First-principles data

filled skutterudite YFe4P12, (211) surface, P-terminated, with YFe2 beneath by r2SCAN => workfunction 4.07 eV
ScHfGe2 (Amm2), (100) surface, ScGe-terminated, with HfGe beneath by r2SCAN => workfunction 3.38 eV
Mg10Ir19B16 (I-43m), (100) surface, ending in half a plane of B over Mg by r2SCAN => workfunction 4.48 eV
rutile PdO2, (101) surface, O-terminated, with Pd beneath by r2SCAN => workfunction 6.55 eV
Zr6RhBi2 (P-62m), (11-20) surface, ending in Zr over 2 Zr by r2SCAN => workfunction 3.73 eV
Cu7Ag (Pmmm), (010) surface, ending in 4 Cu over Cu3Ag by r2SCAN => workfunction 4.47 eV
MnP-type FeP (Pnma), (101) surface, ending in P over P and 2 Fe by r2SCAN => workfunction 5.08 eV
Sc2S (P4/nmm), (100) surface, Sc2S-terminated, with Sc2S beneath by r2SCAN => workfunction 3.13 eV
LaV2Al20 (Fd-3m), (110) surface, terminated by half a plane of VAl, with 2 Al beneath by r2SCAN => workfunction 4.27 eV
Sc2Mg2Ag2AuZn (P-4m2), (101) surface, ending in 2 Sc over AuZn by r2SCAN => workfunction 2.83 eV
La2Rh6B (Fm-3m), (110) surface, terminated by half a plane of Rh, with La2Rh2B beneath by r2SCAN => workfunction 3.64 eV
SrNi2Ge (P63/mmc), (10-10) surface, terminated by half a plane of Ge, with SrNi2 beneath by r2SCAN => workfunction 3.83 eV
Sc5As2Se (Pnma), (100) surface, terminated by half a plane of Sc, with Se beneath by r2SCAN => workfunction 3.50 eV
Ca4(CN2)N2 (Pnma), (102) surface, ending in N (out of CaN2) over C (out of CaC), Ca (out of CaC), CaN, CaCN2, CaN (out of CaN2) and N by r2SCAN => workfunction 3.47 eV
SrRu2SiP (I4mm), (103) surface, Ru-terminated, with Si beneath by r2SCAN => workfunction 3.72 eV
CaPdSi (P21/c), (001) surface, ending in Si over Ca by r2SCAN => workfunction 3.67 eV
ScMgCo4 (F-43m), (111) surface, terminated by half a plane of Co, with Mg beneath by r2SCAN => workfunction 3.35 eV
Ni2Si3 (P63/mmc), (10-10) surface, ending in half a plane of Si over NiSi by r2SCAN => workfunction 4.89 eV
HfZrCN (R3m), (0001) surface, N-terminated, with Hf beneath by r2SCAN => workfunction 7.22 eV
ZrMnIr (Imma), (101) surface, terminated by half a plane of Zr, with MnIr2 beneath by r2SCAN => workfunction 3.61 eV
CsCl-type RuGa, (100) surface, Ru-terminated, with Ga beneath by r2SCAN => workfunction 4.68 eV
CePt4In (F-43m), (110) surface, terminated by half a plane of Pt, with CePt2In beneath by r2SCAN => workfunction 4.18 eV
ErFe2Ge2 (I4/mmm), (101) surface, terminated by half a plane of Er, with Fe beneath by r2SCAN => workfunction 3.49 eV
Hf2NbSb (P4/mmm), (100) surface, terminated by 2 Hf, with NbSb beneath by r2SCAN => workfunction 3.70 eV
Mg7Sn (I4/mmm), (001) surface, terminated by 2 Mg, with MgSn beneath by r2SCAN => workfunction 3.87 eV
Nb2VC2 (C2/m), (010) surface, Nb2VC2-terminated, with Nb2VC2 beneath by r2SCAN => workfunction 4.14 eV
HfZr2IrAu2Al3 (Amm2), (011) surface, Hf-terminated, with Au beneath by r2SCAN => workfunction 3.68 eV
Fe2VSi (Fm-3m), (100) surface, ending in half a plane of Fe over VSi by r2SCAN => workfunction 4.21 eV
Sr2MgZn4Sn3 (P-4m2), (001) surface, ending in Zn over MgSn by r2SCAN => workfunction 3.87 eV
Nd2CdGe2 (P4/mbm), (100) surface, Cd-terminated, with Ge beneath by r2SCAN => workfunction 4.07 eV
NdP (Fm-3m), (111) surface, terminated by half a plane of Nd, with P beneath by r2SCAN => workfunction 1.73 eV
CeErS3 (P21/m), (100) surface, S-terminated, with Er (out of ErS), S (out of ErS) and CeS beneath by r2SCAN => workfunction 4.26 eV